First-principles data

With r2SCAN+rVV10, we obtain for the (110) surface of SbC2N2F5 [Cmcm] a surface formation energy of 0.16 J m-2.
With r2SCAN, we obtain for the (001) surface of Ag16PbMg7Ge8Se32 [P1] a surface formation energy of 0.37 J m-2.
With r2SCAN, we obtain for the rhombohedral Os10Ta3Hf2Sc5 (11-20) surface [R-3m] a surface formation energy of 2.85 J m-2.
With r2SCAN, we obtain for the trigonal BiGeTaO6 (0001) surface [P312] a surface formation energy of 0.59 J m-2.
Calculations on the rhombohedral Ni3Mn3As4O16 (11-23) surface [R32] with r2SCAN+U yield a surface formation energy of 1.00 J m-2.
Calculations on the CuAl2-type FeGe2 (112) surface with r2SCAN yield a surface formation energy of 1.17 J m-2.
Calculations on the (10-10) surface of InHf4N3 [P63/mmc] with r2SCAN yield a surface formation energy of 1.91 J m-2.
With r2SCAN, we obtain for the cubic NiBa4Li (111) surface [F-43m] a surface formation energy of 0.32 J m-2.